DFT results

At the optB88-vdW//rev-vdW-DF2 level, AlH₃F on the Al-terminated (110) surface of Al₃Ti (remark: the same calculation in rev-vdW-DF2 missed its lab check; some starts fell apart, so it may be short-lived) shows an energy of formation from Al(s), HF(g) and H₂(g) of -2.51 eV. At the HSE06 hybrid DFT level, interstitial F in amorphous In-Ga-Zn oxide (In:Ga:Zn = 5:1:3) (at a site where it rests at charge -1 as a fluoride ion, with F bonded to In at 2.23 Å, In at 2.27 Å, In at 2.32 Å, Fermi level at the conduction band minimum, against ½F2) (remark: a learned potential made the glass; not checked against measurements; one site in one model) shows an E^f (q = -1) of -2.39 eV. According to HSE06 (relaxed in HSE06), interstitial O in amorphous In-Ga oxide (In:Ga = 3:1) (at a site where it rests at charge 0 as a peroxide ion, with O bonded to In at 2.20 Å, In at 2.24 Å, and O bonded to Ga at 1.89 Å, In at 2.14 Å, Fermi level at the conduction band minimum, against ½O2) (remark: a learned potential made the glass; not checked against measurements, and a related check on crystals missed; one site in one model) has an E^f (q = 0) of 0.69 eV, an E^f (q = -1) of 0.35 eV and an E^f (q = -2) of -0.50 eV. At the r²SCAN+rVV10//rev-vdW-DF2 level, the aluminum acetylacetonate species Al(acac)(CH₃) on Pt(111) (acac: acetylacetonate) (remark: the same calculation in rev-vdW-DF2 missed its lab check) shows a formation energy w.r.t. Al(s) + CH₄(g) + H₂O(g) + H₂(g) of 1.81 eV.